First-principles data

RPBE predicts that one adsorbed V atom on an Co(0001) substrate (remark: functionals disagree on its spin) has a nearest-neighbor Co distance at the saddle point of the minimum-barrier hop of 2.22 Å, a vertical distance above the clean surface's outermost atom at the saddle of the minimum-barrier hop of 1.75 Å, a Bader charge at the transition state of the lowest-barrier hop of 0.65 e and a Hirshfeld spin moment (absolute value) of the diffusing adatom at the top of the lowest hopping barrier of 2.35 Bohr magnetons. rev-vdW-DF2 predicts that the band of the Si-Si stretch of SiH2 bonded to Si (one mode per cell) at the reacting site after the step Si2H6(g) → Si2H5* + H* (at the two atoms of one dimer (bare Si and bare Ge)) on clean Si(001)-2×1 (2.4 nm² cell) (remark: not checked against measurements; the product may have lower forms) has an IR intensity per cell with the field normal to the surface of 1.2 km/mol. LDA predicts that Ruddlesden-Popper Sr2TiO4 with 2 La for Sr and 2 Sc for Ti in 4 formula units (lowest arrangement found, stress-free, space group Pc, the ideal Ruddlesden-Popper cell's axes a ≤ b, single domain at 0 K and fixed strain) (remark: the same calculation in r2SCAN+rVV10 missed its lab check) has a static relative permittivity ε_r (lowest principal value) of 19.1, a principal static dielectric constant ε_2 (ε_1 ≤ ε_2 ≤ ε_3) of 26.0 and a maximum principal static relative permittivity of 30.6. r2SCAN predicts that hydrogen on the oxygen site in α-alumina (charge -1, H relaxed off the site, like an interstitial beside a vacancy) has a H self-force constant along the softest principal axis of 4.5 eV/Å², an intermediate principal on-site spring constant k_mid of hydrogen of 6.7 eV/Å² and a maximum principal value of the onsite force-constant tensor Φ_ii of the hydrogen atom of 16.3 eV/Å². transition-state theory on HSE06-D3(BJ)//r2SCAN+rVV10 gives the reaction O-H* + MoO2Cl2 → O-MoO2Cl* + HCl at a full inhibitor layer of butanethiol (bound by BuSH + OH* → C4H9S* + H2O; 3.1 per nm²), less one molecule per cell, on amorphous Ta2O5 with 4.7 OH per nm² (1.27 nm² cell, gas at 10 Pa) (remark: not checked against measurements; an unconfirmed saddle; one patch of a glass that a learned potential made; the separated products may be too high; the slab has a lower form; with estimated vibrations) a log10 of the site-normalized net reaction rate in s⁻¹ at 250 °C, with competing channels neglected of 4.1, a log10 of the site-normalized net reaction rate in s⁻¹ at 400 °C, with competing channels neglected of 3.5 and a log10 of the site-normalized net reaction rate in s⁻¹ at 550 °C, with competing channels neglected of 2.9. r2SCAN+rVV10//rev-vdW-DF2 predicts that SiH3N(C(CH3)(NCH3))(CH3) adsorbed on Ni/Si-terminated NiSi(010) (axes b < a < c) (remark: the same calculation in rev-vdW-DF2 missed its lab check) has an adsorption energy E_ads (negative = bound) of -2.50 eV and an E_f (vs. CH₄(g), NH₃(g), SiH₄(g), H₂(g)) of 2.37 eV. r2SCAN-D4//ωB97X-D3(BJ) predicts that the bimolecular gas-phase exchange NbI₅ + BH₃ → NbHI₄ + BH₂I (remark: not checked against measurements) has an enthalpy of reaction at 298 K of 6.3 kJ mol⁻¹. rev-vdW-DF2 predicts that AlI₄* on Al-terminated θ-CuAl₂(001) (remark: an adsorbate has partly split; some starts fell apart, so it may be short-lived) has a net Bader charge of the adsorbate of -1.98 e, an adsorption-induced work function change at a coverage of one adsorbate per 1.46 nm² of 0.51 eV and a largest harmonic frequency of the adsorbed species of 274 cm⁻¹. scalar-relativistic r2SCAN gives an isolated pair of neutral F and Sr atoms (lowest electronic state found) an energy difference ΔE between the second-lowest and lowest electronic configurations found at a separation of 0.25 Å of 0.97 eV, an energy difference ΔE between the second-lowest and lowest electronic configurations found at a separation of 0.3 Å of 0.79 eV, an energy difference ΔE between the second-lowest and lowest electronic configurations found at a separation of 0.35 Å of 0.11 eV, an energy difference ΔE between the second-lowest and lowest electronic configurations found at a separation of 0.4 Å of 0.52 eV, an energy difference ΔE between the second-lowest and lowest electronic configurations found at a separation of 0.45 Å of 0.49 eV and an energy difference ΔE between the second-lowest and lowest electronic configurations found at a separation of 0.5 Å of 0.44 eV. BEEF-vdW on rev-vdW-DF2 geometries predicts that an ordered monolayer of the thiol C6H6S (R-SH → RS* + ½ H2, R = phenyl) on bare (111)-oriented silver surface (remark: not checked against measurements; without the metal adatoms that real thiolates bind; a small difference, which magnifies errors) has a reaction energy ΔE_r per molecule inserted into the monolayer (from 3.47 to 3.97 molecules/nm², negative if downhill) of -0.4 eV and a reaction energy ΔE_r per molecule inserted into the monolayer (from 3.97 to 4.63 molecules/nm², negative if downhill) of -0.6 eV. HSE06+D3(BJ)//r2SCAN+rVV10 predicts that the Rh_4 cluster on α-cristobalite SiO₂(101) (2.4 OSiMe3/nm², 2.4 OH/nm²) (lowest form found, unreacted with the surface) (remark: the same calculation in r2SCAN+rVV10 missed its lab check; an atom lies within the surface; may include a change of the surface itself; rests on an intact structure that is metastable against reacting with the surface) has an E_b = [n E_adatom/slab − E_cluster/slab − (n − 1) E_slab]/n of 0.89 eV. PBE0-D3(BJ)//ωB97X-D3(BJ) gives the gas-phase dissociative electron attachment e⁻ + GeHMeCl2 → GeMeCl2⁻ + H (remark: not checked against measurements) an E_th (thermochemical, 0 K) of 0.50 eV. DD-PBE0 predicts that F interstitial in 1:4:1 (In:Ga:Zn) amorphous In-Ga-Zn oxide (at a site where it rests at charge -1 as a fluoride ion, with F bonded to Ga at 1.91 Å, Ga at 2.09 Å, Fermi level at the conduction band minimum, against ½F2) (remark: a learned potential made the glass; not checked against measurements; one site in one model) has an energy required to form the defect in charge state -1 of -4.04 eV. rev-vdW-DF2//r2SCAN+rVV10 gives the reaction butanal → C4H7O* + H* (by C-H scission, with the H going to the surface's N) on bare TiN(100) surface (1.16 nm² cell) (remark: r2SCAN+rVV10 missed its lab check on barriers; the path was followed in a higher electronic state) a barrier height measured from the adsorbed state of 1.07 eV and a ΔE‡ relative to the separated reactants of -0.12 eV. PBEsol on HSE06 geometries gives a tantalum interstitial in β-silicon nitride (charge 0, spin 1/2, about S6 symmetry, nucleus: Si with 4 N at 1.73 to 1.74 Å, 5.76 Å from the atom with the most spin, mean of 6 alike) (remark: the isotropic part lacks core polarization) a ²⁹Si Fermi contact term of 0.75 MHz and an anisotropic ²⁹Si hyperfine constant b (A∥ = a + 2b) of -0.09 MHz. rev-vdW-DF2//r2SCAN+rVV10 predicts that a full inhibitor layer of 1-octanethiol (bound by OctSH → C8H17S* + ½ H2) on bare Cu(111) (1.48 nm² cell, 6.1 molecules per nm²) (remark: r2SCAN+rVV10 missed its lab check on layers' densities and losses) has a mean energy of reaction per molecule of -1.58 eV and a re-adsorption reaction energy of the least strongly bound molecule of -2.08 eV.